Computed values

ScGa3Se4Te2 (No. 5) by BEEF-vdW (remark: doubtful: the cell and its end members may not have kept one structure) => mixing enthalpy with respect to Immm Sc2Se2Te and Immm Ga2Se2Te 50.73 meV/atom
Sc3GaSe4Te2 (No. 5) by r2SCAN (remark: doubtful: the cell and its end members may not have kept one structure) => mixing enthalpy with respect to Immm Sc2Se2Te and Immm Ga2Se2Te 47.47 meV/atom
ScGaSe2Te (No. 44) by HSE06 (remark: doubtful: it includes the strain energy of another functional's geometry) => mixing enthalpy with respect to Immm Sc2Se2Te and Immm Ga2Se2Te 67.87 meV/atom